Q: What does DFT-PBEsol give for BaAu2SnS4 in I222?
A: The bulk modulus is 32 GPa.